Simulation summary

At the SevenNet-0 (machine-learned potential) level, RbErS2 in R-3m ([1-100] axis strained by +2%, remaining dimensions unchanged) shows a strain energy of 2.654 meV/atom and a uniaxial stress (+ tensile, − compressive) of 1.547 GPa. According to CHGNet 0.3.0 (machine-learned potential), Sc2Ti6N in Fm-3m (+3% uniaxial strain along [001]) has a strain energy of 1.026 meV/atom and a uniaxial stress (+ tensile, − compressive) of 0.700 GPa. According to rVV10, NiPtO4 in P-3m1 (uniaxial strain ∥ [0001]: -2%) has a strain energy of 0.716 meV/atom and a uniaxial stress (+ tensile, − compressive) of -1.063 GPa. At the MACE-MPA-0 (machine-learned potential) level, Hf3ZrO8 in P-4m2 (-3% biaxial strain in the (110) plane) shows a strain energy of 28.28 meV/atom and an average in-plane normal stress (+ tensile, − compressive) of -14.33 GPa. According to PET-OMat-S (machine-learned potential), ScIn3S6 in R-3 (-0.5% (10-10) biaxial strain) has a strain energy of 0.366 meV/atom and an average in-plane normal stress (+ tensile, − compressive) of -0.525 GPa. According to MACE-MPA-0 (machine-learned potential), Ba2PrRuO6 in P4/mmm (uniaxial strain ∥ [100]: +4.5%) has a strain energy of 14.55 meV/atom and a uniaxial stress (+ tensile, − compressive) of 6.455 GPa. According to SevenNet-l3i5 (machine-learned potential), NbCoNiAl in F-43m (-1.5% equibiaxial strain in (001), other strain components zero) has a strain energy of 6.682 meV/atom and an average in-plane normal stress (+ tensile, − compressive) of -5.563 GPa. At the MACE-MPA-0 (machine-learned potential) level, In6WO12 in R-3 (+2.4% biaxial strain in the (10-10) plane) shows a strain energy of 9.718 meV/atom and an average in-plane normal stress (+ tensile, − compressive) of 4.783 GPa. At the SOGGA level, stannite copper cadmium germanium selenide (-4.5% (100) biaxial strain) shows a strain energy of 19.43 meV/atom and an average in-plane normal stress (+ tensile, − compressive) of -3.062 GPa. At the PET-OMat-S (machine-learned potential) level, CoNi4Cu3 in P2/m (-1% (001) biaxial strain) shows a strain energy of 2.700 meV/atom and an average in-plane normal stress (+ tensile, − compressive) of -3.985 GPa. According to DFT (LDA), CrIr3 in P6_3/mmc (uniaxial strain ∥ [0001]: +1.5%) (remark: doubtful) has a strain energy of 5.577 meV/atom and a uniaxial stress (+ tensile, − compressive) of 9.210 GPa. According to DFT-PBEsol, Ba2Sr4N3H3 in C2/m (+1% biaxial strain in the (010) plane) has a strain energy of 0.972 meV/atom and an average in-plane normal stress (+ tensile, − compressive) of 0.775 GPa. According to DFT-PBEsol, Cu4Ni2SiGeO10 in Cm (uniaxial strain ∥ [001]: +2.25%) (remark: doubtful) has a strain energy of 3.145 meV/atom and a uniaxial stress (+ tensile, − compressive) of 3.836 GPa. According to EAM (force field), Ti3MoAl2 in P-3m1 (+1.5% uniaxial strain along [0001]) has a strain energy of 1.744 meV/atom and a uniaxial stress (+ tensile, − compressive) of 2.090 GPa. At the DFT-PBEsol level, Ag12CuIn3 in P4/mmm (uniaxial strain ∥ [110]: +2.4%) (remark: doubtful) shows a strain energy of 2.858 meV/atom. According to r²SCAN+rVV10, Ag2Mo2O7 in P-1 (+2% biaxial strain in the (100) plane) has a strain energy of 2.622 meV/atom and an average in-plane normal stress (+ tensile, − compressive) of 1.550 GPa.